Computed values

A Zn atom (with a share of the trapped electrons; neighbours O at 1.95, 1.99 and 2.04 Å; nearest metal Zn at 2.47 Å; 1.82 Å from the defect) at an O vacancy (charge 0; the missing O was bonded to 1 Ga and 3 Zn; nearest metals Ga at 1.6 Å, Zn at 1.8 Å, Zn at 1.8 Å, Zn at 3.1 Å and Ga at 3.4 Å) in InGaZnO4 (amorphous, quench rate = 3 K/ps) was studied in r²SCAN (remark: a learned potential made the glass), where its gain of s electrons in the atom's sphere (relative to the same atom without the defect) equals 0.05.